{"formula": "(100) Be2SrN2 surface", "sg": "I4/mcm", "case": "11.2-Å-thick slab", "xc": "revTPSS", "E_vac − E_CBM [eV]": 2.94}
{"formula": "(010) Al3Ga2As4Sb surface", "sg": "Imm2", "case": "8.2-Å-thick slab", "xc": "r2SCAN-L", "E_vac − E_CBM [eV]": 3.99}
{"formula": "SrTiF6", "case": "(110) film, about 9 Å thick (on the ordered crystal's own axes), with Cl for the outermost F", "xc": "PBEsol", "E_vac − E_CBM [eV]": 5.17}
{"formula": "(110) TlKSe3 surface", "sg": "Cmc2_1", "case": "18.0-Å-thick slab", "xc": "PBEsol", "E_vac − E_CBM [eV]": 4.18}
{"formula": "Li2ZrF6", "sg": "P-31m", "case": "(10-11) surface, 6.3 Å film", "xc": "HSE06", "E_vac − E_CBM [eV]": 2.44}
{"formula": "GeO2", "case": "(001) film, about 10 Å thick, with Se for the outermost O", "xc": "PBEsol", "E_vac − E_CBM [eV]": 4.71}
{"formula": "LiH2N", "case": "two-dimensional (2D) nanosheet", "xc": "r2SCAN", "E_vac − E_CBM [eV]": 1.11}
{"formula": "KAcSeTe", "sg": "R3m", "case": "(11-20) surface, 4.6 Å film", "xc": "HSE12", "E_vac − E_CBM [eV]": 2.06}
{"formula": "magnesium titanium trioxide (MgTiO3)", "sg": "P-1", "case": "(010) facet, 9.7-Å-thick slab", "xc": "PBEsol", "E_vac − E_CBM [eV]": 4.00}
{"formula": "(100) ZnBeS2 surface", "sg": "Pmn2_1", "case": "10.8-Å-thick slab", "xc": "TASK", "E_vac − E_CBM [eV]": 2.20}
{"formula": "(10-11) Mg2SrH6 surface", "sg": "P-31m", "case": "10.0-Å-thick slab", "xc": "HSE06", "remark": "doubtful: the run may have ended in a false, metastable or unconverged electronic or spin state", "E_vac − E_CBM [eV]": 1.83}
{"formula": "Bi2Sb2STe5", "sg": "Cm", "case": "two-dimensional (2D) nanosheet, 1-layer-thick film", "xc": "r2SCAN+D3(BJ)", "E_vac − E_CBM [eV]": 4.34}
{"formula": "ScBiTe3", "case": "neutral Sc-on-Bi antisite in a sheet, 35-atom cell", "xc": "PBEsol", "remark": "doubtful", "E_vac − E_CBM [eV]": 4.59}
{"formula": "ZnMgTe2", "case": "(110) slab, thickness: approx. 11 Å", "xc": "PBEsol", "E_vac − E_CBM [eV]": 3.44}
{"formula": "Rb2GeClBr3", "sg": "Immm", "case": "(100) surface, 12.9 Å film", "xc": "PBEsol+D3(BJ)", "E_vac − E_CBM [eV]": 3.12}
{"formula": "SrTlO2Br", "sg": "P21/m", "case": "(010) surface, 8.7 Å film", "xc": "r2SCAN", "E_vac − E_CBM [eV]": 3.31}
{"formula": "(001) TiLiSi2O6 surface", "sg": "C2/c", "case": "9.9-Å-thick slab", "xc": "PBEsol", "E_vac − E_CBM [eV]": 4.76}
{"formula": "(001) BeRbF3 surface", "sg": "P2_12_12_1", "case": "18.8-Å-thick slab", "xc": "r2SCAN", "E_vac − E_CBM [eV]": 0.34}
{"formula": "(100) Sr3AsSb surface", "sg": "Pmmn", "case": "7.1-Å-thick slab", "xc": "LDA", "E_vac − E_CBM [eV]": 3.41}
{"formula": "Al2Ge2O7", "sg": "P21/c", "case": "(010) surface, 14.4 Å film", "xc": "PBEsol", "E_vac − E_CBM [eV]": 4.77}
{"formula": "TiHf4SSe9", "case": "two-dimensional (2D) nanosheet", "xc": "HLE17", "E_vac − E_CBM [eV]": 6.54}
{"formula": "(11-20) LaCsTe2 surface", "sg": "R3m", "case": "4.7-Å-thick slab", "xc": "PBEsol", "E_vac − E_CBM [eV]": 2.47}
{"formula": "(11-20) AuAgNa2Te2 surface", "sg": "P-6m2", "case": "7.0-Å-thick slab", "xc": "r2SCAN", "E_vac − E_CBM [eV]": 3.42}
{"formula": "SnMo2WS8", "sg": "Pm", "case": "two-dimensional (2D) nanosheet, 2 layers thick", "xc": "mBEEF", "E_vac − E_CBM [eV]": 6.10}